{"compound": "Rb2Cd2SnTe4", "space_group": "C2/m", "method": "PET-MAD-S 1.6 (machine-learned potential)", "remark": "without LO-TO splitting", "highest zone-center phonon frequency [cm⁻¹]": 161}
{"compound": "ordered TaGe0.5Si1.5", "space_group": "C2", "method": "HSE06", "theoretical band gap [eV]": 0.00, "observed": "TaGe0.5Si1.5 (alloy): band gap = 0 eV (metallic, no gap)"}
{"compound": "La2AgF8", "space_group": "C2/m", "method": "HSE06", "lowest optical phonon at the zone centre (negative if imaginary) [cm⁻¹]": 51.11}
{"compound": "MgCuF4", "space_group": "P2_1/c", "method": "HSE06", "remark": "without LO-TO splitting", "highest zone-center phonon frequency [cm⁻¹]": 544}